r²SCAN predicts that an O atom (bonded to 3 Ga; 3.61 Å from the defect) at interstitial H (charge -1; as a hydroxyl; nearest metals Ga at 2.3 Å, Ga at 2.6 Å, In at 2.7 Å, Ga at 2.8 Å and Ga at 3.1 Å) in amorphous In-Ga mixed oxide with a molar In-to-Ga ratio of 1:5 (remark: not checked against measurements; a learned potential made the glass; metals trap two of the electrons, and in HSE06 such forms are almost never as stable as charge +1; without the cell's charged background, about 0.2 eV higher per unit of positive charge; with the core hole its sign may differ) has an initial-state chemical shift of the O 1s binding energy from its mean in the defect-free film of 0.24 eV and an initial-state ΔBE(O 1s) vs. the same atom without the defect of -0.20 eV.

r²SCAN predicts that an O atom (bonded to 4 Zn; 3.55 Å from the defect) at an O vacancy (charge 0; the missing O was bonded to 1 Ga and 3 Zn; nearest metals Zn at 1.6 Å, Ga at 1.6 Å, Zn at 2.4 Å, Zn at 2.4 Å and Ga at 3.2 Å) in amorphous Ga-Zn mixed oxide with a molar Ga-to-Zn ratio of 1:5 (remark: not checked against measurements; a learned potential made the glass; with the core hole its sign may differ) has an initial-state chemical shift of the O 1s binding energy from its mean in the defect-free film of 0.17 eV and an initial-state ΔBE(O 1s) vs. the same atom without the defect of -0.22 eV.

r²SCAN gives an O atom (of a hydroxyl; neighbours In at 2.25 Å (which has 6 O), In at 2.29 Å (6 O), In at 2.30 Å (6 O); H at 0.983 Å; 0.98 Å from the defect) at interstitial H (charge +1; as a hydroxyl; nearest metals Zn at 2.4 Å, In at 2.5 Å, In at 2.6 Å, In at 2.7 Å and Zn at 2.8 Å) in amorphous In-Zn mixed oxide with a molar In-to-Zn ratio of 2:1 (remark: not checked against measurements; a learned potential made the glass; without the cell's charged background, about 0.2 eV higher per unit of positive charge; with the core hole its sign may differ) an initial-state chemical shift of the O 1s binding energy from its mean in the defect-free film of 1.07 eV and an initial-state ΔBE(O 1s) vs. the same atom without the defect of 1.80 eV.

r²SCAN gives an O atom (bonded to 3 In and 1 Zn; 3.18 Å from the defect) at interstitial H (charge -1; as a hydroxyl; nearest metals In at 2.6 Å, In at 2.7 Å, In at 2.7 Å, In at 3.0 Å and In at 3.1 Å) in amorphous In-Ga-Zn oxide (In:Ga:Zn = 4:1:1) (remark: not checked against measurements; a learned potential made the glass; it may ionize in a larger cell; metals trap two of the electrons, and in HSE06 such forms are almost never as stable as charge +1; without the cell's charged background, about 0.2 eV higher per unit of positive charge; with the core hole its sign may differ) an initial-state chemical shift of the O 1s binding energy from its mean in the defect-free film of 0.10 eV and an initial-state ΔBE(O 1s) vs. the same atom without the defect of -0.47 eV.

r²SCAN gives an O atom (bonded to 1 Ga and 3 Zn; 3.82 Å from the defect) at an O vacancy (charge +2; the missing O was bonded to 4 Zn; nearest metals Zn at 2.1 Å, Zn at 2.6 Å, Zn at 2.8 Å, Zn at 2.9 Å and Ga at 3.5 Å) in amorphous indium gallium zinc oxide with an atomic ratio of In:Ga:Zn = 1:3:6 (remark: not checked against measurements; a learned potential made the glass; without the cell's charged background, about 0.2 eV higher per unit of positive charge; with the core hole its sign may differ) an initial-state chemical shift of the O 1s binding energy from its mean in the defect-free film of 0.83 eV and an initial-state ΔBE(O 1s) vs. the same atom without the defect of 0.45 eV.

r²SCAN gives an O atom (bonded to 3 Zn; to 1 In and 3 Zn without the defect; 2.14 Å from the defect) at interstitial H (charge -1; as a hydroxyl; nearest metals In at 2.6 Å, Zn at 2.7 Å, In at 2.7 Å, Zn at 2.9 Å and Zn at 2.9 Å) in amorphous In-Zn mixed oxide with a molar In-to-Zn ratio of 1:3 (remark: not checked against measurements; a learned potential made the glass; it may ionize in a larger cell; metals trap two of the electrons, and in HSE06 such forms are almost never as stable as charge +1; includes a lasting rearrangement of the glass; without the cell's charged background, about 0.2 eV higher per unit of positive charge; with the core hole its sign may differ) an initial-state chemical shift of the O 1s binding energy from its mean in the defect-free film of -0.59 eV and an initial-state ΔBE(O 1s) vs. the same atom without the defect of -0.80 eV.

r²SCAN predicts that an O atom (bonded to 3 In; 2.75 Å from the defect) at an O vacancy (charge +2; the missing O was bonded to 4 In; nearest metals In at 2.2 Å, In at 2.3 Å, In at 2.3 Å, In at 2.5 Å and In at 3.6 Å) in amorphous In-Ga mixed oxide with a molar In-to-Ga ratio of 2:1 (remark: not checked against measurements; a learned potential made the glass; without the cell's charged background, about 0.2 eV higher per unit of positive charge; with the core hole its sign may differ) has an initial-state chemical shift of the O 1s binding energy from its mean in the defect-free film of -0.03 eV and an initial-state ΔBE(O 1s) vs. the same atom without the defect of 0.66 eV.

r²SCAN gives an O atom (bonded to 3 In; to 4 In without the defect; 3.09 Å from the defect) at an O vacancy holding two H (charge 0; as two H on metals; the missing O was bonded to 1 In, 2 Ga and 1 Zn; nearest metals Ga at 1.7 Å, Zn at 1.8 Å, In at 2.2 Å, Ga at 3.1 Å and In at 3.7 Å) in amorphous indium gallium zinc oxide with an atomic ratio of In:Ga:Zn = 2:1:1 (remark: not checked against measurements; a learned potential made the glass; with the core hole its sign may differ) an initial-state chemical shift of the O 1s binding energy from its mean in the defect-free film of -0.49 eV and an initial-state ΔBE(O 1s) vs. the same atom without the defect of -0.31 eV.

r²SCAN predicts that an O atom (bonded to 3 In and 1 Ga; to 2 In and 1 Ga without the defect; 3.14 Å from the defect) at an O vacancy holding two H (charge 0; as one H on metal and a hydroxyl; the missing O was bonded to 3 In; nearest metals In at 2.0 Å, In at 2.2 Å, In at 2.3 Å, Zn at 3.0 Å and In at 3.2 Å) in amorphous InGaZnO4 (remark: not checked against measurements; a learned potential made the glass; includes a lasting rearrangement of the glass; with the core hole its sign may differ) has an initial-state chemical shift of the O 1s binding energy from its mean in the defect-free film of 0.71 eV and an initial-state ΔBE(O 1s) vs. the same atom without the defect of 0.51 eV.

r²SCAN predicts that an O atom (bonded to 1 In and 2 Ga; 3.84 Å from the defect) at interstitial H (charge -1; as a hydroxyl; nearest metals Ga at 2.4 Å, In at 2.5 Å, In at 2.6 Å, Ga at 3.1 Å and In at 3.2 Å) in amorphous In-Ga mixed oxide with a molar In-to-Ga ratio of 1:1 (remark: not checked against measurements; a learned potential made the glass; metals trap two of the electrons, and in HSE06 such forms are almost never as stable as charge +1; includes a lasting rearrangement of the glass; without the cell's charged background, about 0.2 eV higher per unit of positive charge; with the core hole its sign may differ) has an initial-state chemical shift of the O 1s binding energy from its mean in the defect-free film of 0.48 eV and an initial-state ΔBE(O 1s) vs. the same atom without the defect of 0.04 eV.

r²SCAN gives an O atom (bonded to 2 Ga and 1 Zn; 2.62 Å from the defect) at an O vacancy with one H 3.9 Å away (charge -1; as H on metal; the missing O was bonded to 2 Ga and 1 Zn; the metals nearest to the vacant site are Zn at 1.2 Å, Ga at 1.8 Å, Ga at 2.2 Å, Zn at 3.1 Å and Zn at 3.6 Å) in amorphous indium gallium zinc oxide with an atomic ratio of In:Ga:Zn = 1:3:2 (remark: not checked against measurements; a learned potential made the glass; metals trap two of the electrons, and in HSE06 such forms are almost never as stable as charge +1; includes a lasting rearrangement of the glass; without the cell's charged background, about 0.2 eV higher per unit of positive charge; with the core hole its sign may differ) an initial-state chemical shift of the O 1s binding energy from its mean in the defect-free film of -0.06 eV and an initial-state ΔBE(O 1s) vs. the same atom without the defect of 0.17 eV.

r²SCAN predicts that an O atom (bonded to 1 In, 1 Ga and 2 Zn; 3.13 Å from the defect) at interstitial H (charge -1; as a hydroxyl; nearest metals Ga at 2.4 Å, Ga at 2.6 Å, Zn at 2.7 Å, Ga at 2.8 Å and In at 3.0 Å) in amorphous indium gallium zinc oxide with an atomic ratio of In:Ga:Zn = 1:4:1 (remark: not checked against measurements; a learned potential made the glass; it may ionize in a larger cell; metals trap two of the electrons, and in HSE06 such forms are almost never as stable as charge +1; without the cell's charged background, about 0.2 eV higher per unit of positive charge; with the core hole its sign may differ) has an initial-state chemical shift of the O 1s binding energy from its mean in the defect-free film of -0.01 eV and an initial-state ΔBE(O 1s) vs. the same atom without the defect of -0.01 eV.

r²SCAN gives an O atom (bonded to 2 In and 2 Zn; 2.73 Å from the defect) at interstitial H (charge -1; as a hydroxyl; nearest metals Zn at 2.4 Å, Zn at 2.5 Å, Zn at 2.5 Å, Zn at 2.5 Å and In at 3.1 Å) in amorphous In-Zn mixed oxide with a molar In-to-Zn ratio of 1:2 (remark: not checked against measurements; a learned potential made the glass; it may ionize in a larger cell; metals trap two of the electrons, and in HSE06 such forms are almost never as stable as charge +1; includes a lasting rearrangement of the glass; without the cell's charged background, about 0.2 eV higher per unit of positive charge; with the core hole its sign may differ) an initial-state chemical shift of the O 1s binding energy from its mean in the defect-free film of 0.08 eV and an initial-state ΔBE(O 1s) vs. the same atom without the defect of -0.01 eV.

r²SCAN gives an O atom (bonded to 2 Ga and 2 Zn; 3.15 Å from the defect) at interstitial H (charge +1; as a hydroxyl; nearest metals Zn at 2.4 Å, Ga at 2.5 Å, Ga at 2.8 Å, Ga at 2.8 Å and Ga at 2.9 Å) in amorphous Ga-Zn oxide (Ga:Zn = 2:1) (remark: not checked against measurements; a learned potential made the glass; includes a lasting rearrangement of the glass; without the cell's charged background, about 0.2 eV higher per unit of positive charge; with the core hole its sign may differ) an initial-state chemical shift of the O 1s binding energy from its mean in the defect-free film of 0.54 eV and an initial-state ΔBE(O 1s) vs. the same atom without the defect of 0.08 eV.

r²SCAN predicts that an O atom (bonded to 1 Ga and 2 Zn; to 1 Ga and 3 Zn without the defect; 2.11 Å from the defect) at an O vacancy (charge +2; the missing O was bonded to 1 Ga and 3 Zn; nearest metals Zn at 2.1 Å, Ga at 2.3 Å, Zn at 2.5 Å, Zn at 2.7 Å and Zn at 2.9 Å) in amorphous Ga-Zn mixed oxide with a molar Ga-to-Zn ratio of 1:2 (remark: not checked against measurements; a learned potential made the glass; includes a lasting rearrangement of the glass; without the cell's charged background, about 0.2 eV higher per unit of positive charge; with the core hole its sign may differ) has an initial-state chemical shift of the O 1s binding energy from its mean in the defect-free film of 0.36 eV and an initial-state ΔBE(O 1s) vs. the same atom without the defect of 0.27 eV.

r²SCAN predicts that an O atom (bonded to 1 Ga and 2 Zn; to 1 Ga and 3 Zn without the defect; 2.42 Å from the defect) at interstitial H (charge -1; as a hydroxyl; nearest metals Zn at 2.3 Å, Zn at 2.4 Å, Ga at 2.6 Å, Zn at 2.9 Å and Ga at 2.9 Å) in amorphous Ga-Zn mixed oxide with a molar Ga-to-Zn ratio of 1:1 (remark: not checked against measurements; a learned potential made the glass; metals trap two of the electrons; includes a lasting rearrangement of the glass; without the cell's charged background, about 0.2 eV higher per unit of positive charge; with the core hole its sign may differ) has an initial-state chemical shift of the O 1s binding energy from its mean in the defect-free film of -0.50 eV and an initial-state ΔBE(O 1s) vs. the same atom without the defect of -0.62 eV.

r²SCAN gives an O atom (bonded to 3 Ga; 2.76 Å from the defect) (the lower in shift of 2 such) at an O vacancy holding one H (charge +1; as H on metal; the missing O was bonded to 3 Ga; nearest metals Ga at 1.9 Å, Ga at 2.2 Å, Ga at 2.6 Å, Ga at 2.7 Å and Ga at 2.9 Å) in amorphous Ga2O3 (remark: not checked against measurements; a learned potential made the glass; without the cell's charged background, about 0.2 eV higher per unit of positive charge; with the core hole its sign may differ) an initial-state chemical shift of the O 1s binding energy from its mean in the defect-free film of 0.43 eV and an initial-state ΔBE(O 1s) vs. the same atom without the defect of 0.15 eV.

r²SCAN gives an O atom (bonded to 2 Ga and 1 Zn; to 3 Ga and 1 Zn without the defect; 2.87 Å from the defect) at an O vacancy holding two H (charge +2; as one H on metal and a hydroxyl; the missing O was bonded to 3 Ga; nearest metals Ga at 1.6 Å, Ga at 2.6 Å, Ga at 3.0 Å, Ga at 3.3 Å and Ga at 3.3 Å) in amorphous Ga-Zn mixed oxide with a molar Ga-to-Zn ratio of 5:1 (remark: not checked against measurements; a learned potential made the glass; without the cell's charged background, about 0.2 eV higher per unit of positive charge; with the core hole its sign may differ) an initial-state chemical shift of the O 1s binding energy from its mean in the defect-free film of -0.01 eV and an initial-state ΔBE(O 1s) vs. the same atom without the defect of 0.01 eV.

r²SCAN gives an O atom (bonded to 4 In; 2.94 Å from the defect) at an O vacancy with one H 3.1 Å away (charge -1; as H on metal; the missing O was bonded to 4 In; the metals nearest to the vacant site are In at 1.7 Å, In at 1.9 Å, In at 2.2 Å, In at 3.1 Å and In at 3.7 Å) in amorphous In-Ga-Zn oxide (In:Ga:Zn = 10:1:1) (remark: not checked against measurements; a learned potential made the glass; it may ionize in a larger cell; metals trap two of the electrons, and in HSE06 such forms are almost never as stable as charge +1; without the cell's charged background, about 0.2 eV higher per unit of positive charge; with the core hole its sign may differ) an initial-state chemical shift of the O 1s binding energy from its mean in the defect-free film of 0.24 eV and an initial-state ΔBE(O 1s) vs. the same atom without the defect of 0.08 eV.

r²SCAN predicts that an O atom (bonded to 1 In, 1 Ga and 1 Zn; 3.23 Å from the defect) at interstitial H (charge -1; as a hydroxyl; nearest metals Ga at 2.3 Å, Ga at 2.6 Å, Zn at 2.6 Å, Ga at 2.7 Å and In at 2.9 Å) in amorphous indium gallium zinc oxide with an atomic ratio of In:Ga:Zn = 3:2:1 (remark: not checked against measurements; a learned potential made the glass; it may ionize in a larger cell; metals trap two of the electrons, and in HSE06 such forms are almost never as stable as charge +1; without the cell's charged background, about 0.2 eV higher per unit of positive charge; with the core hole its sign may differ) has an initial-state chemical shift of the O 1s binding energy from its mean in the defect-free film of -0.24 eV and an initial-state ΔBE(O 1s) vs. the same atom without the defect of 0.03 eV.

r²SCAN gives an O atom (bonded to 3 Ga; 2.92 Å from the defect) at an O vacancy (charge 0; the missing O was bonded to 3 Ga; nearest metals Ga at 1.6 Å, Ga at 1.7 Å, Ga at 2.3 Å, Ga at 2.9 Å and Ga at 3.1 Å) in amorphous In-Ga mixed oxide with a molar In-to-Ga ratio of 1:2 (remark: not checked against measurements; a learned potential made the glass; with the core hole its sign may differ) an initial-state chemical shift of the O 1s binding energy from its mean in the defect-free film of -0.15 eV and an initial-state ΔBE(O 1s) vs. the same atom without the defect of -0.03 eV.

r²SCAN predicts that an O atom (neighbours Zn at 1.93 Å (which has 4 O), Zn at 2.04 Å (4 O), In at 2.20 Å (5 O), In at 2.43 Å (6 O); 2.5 Å from the defect) at an O vacancy holding one H (charge +1; as H on metal; the missing O was bonded to 2 In and 2 Zn; nearest metals Zn at 1.9 Å, In at 2.1 Å, In at 2.2 Å, Zn at 2.3 Å and Zn at 3.0 Å) in amorphous In-Zn mixed oxide with a molar In-to-Zn ratio of 1:1 (remark: not checked against measurements; a learned potential made the glass; without the cell's charged background, about 0.2 eV higher per unit of positive charge; with the core hole its sign may differ) has an initial-state chemical shift of the O 1s binding energy from its mean in the defect-free film of 0.36 eV and an initial-state ΔBE(O 1s) vs. the same atom without the defect of 0.38 eV.

r²SCAN predicts that an O atom (bonded to 2 Ga and 1 Zn; 2.66 Å from the defect) at an O vacancy with one H 2.0 Å away (charge -1; as H on metal; the missing O was bonded to 1 In and 2 Ga; the metals nearest to the vacant site are In at 1.5 Å, Ga at 2.0 Å, Ga at 2.6 Å, Zn at 3.3 Å and Ga at 3.4 Å) in amorphous indium gallium zinc oxide with an atomic ratio of In:Ga:Zn = 2:3:1 (remark: not checked against measurements; a learned potential made the glass; it may ionize in a larger cell; metals trap two of the electrons, and in HSE06 such forms are almost never as stable as charge +1; without the cell's charged background, about 0.2 eV higher per unit of positive charge; with the core hole its sign may differ) has an initial-state chemical shift of the O 1s binding energy from its mean in the defect-free film of -0.38 eV and an initial-state ΔBE(O 1s) vs. the same atom without the defect of 0.18 eV.

r²SCAN predicts that an O atom (bonded to 1 In, 2 Ga and 1 Zn; 3.78 Å from the defect) at an O vacancy (charge +2; the missing O was bonded to 2 In, 1 Ga and 1 Zn; nearest metals Ga at 2.1 Å, Zn at 2.4 Å, In at 2.4 Å, In at 2.7 Å and Ga at 3.0 Å) in amorphous indium gallium zinc oxide with an atomic ratio of In:Ga:Zn = 2:1:2 (remark: not checked against measurements; a learned potential made the glass; includes a lasting rearrangement of the glass; without the cell's charged background, about 0.2 eV higher per unit of positive charge; with the core hole its sign may differ) has an initial-state chemical shift of the O 1s binding energy from its mean in the defect-free film of 0.47 eV and an initial-state ΔBE(O 1s) vs. the same atom without the defect of 0.28 eV.